Calculated properties

formula	space group	system	method	remark	anisotropic component (A∥ − A_iso)/2 of the ⁹¹Zr hyperfine tensor [MHz]
HZO	Pc, monoclinic	Al_{Zr}-Y_{Zr} pair, polar orthorhombic phase, Hf and Zr in alternate (001) planes, charge -1, spin 1/2, about C1 symmetry, nucleus: Zr with 7 O at 2.06 to 2.25 Å, 3.6 Å from the atom with the most spin	r2SCAN on HSE06 geometries	this charge is never the stable one; the isotropic part lacks core polarization; in a test radical the isotropic part was over 25% off the all-electron value	-0.31
baddeleyite (zirconium dioxide)	-	point defect S_{O}, charge +1, spin 1/2, on the O site with 3 Zr at a mean 2.09 Å, about C1 symmetry, nucleus: Zr with 6 O at 2.06 to 2.27 Å and 1 S at 2.45 Å, 2.45 Å from the atom with the most spin	r2SCAN on HSE06 geometries	this charge is never the stable one; the isotropic part lacks core polarization; in a test radical the isotropic part was over 25% off the all-electron value	-3.15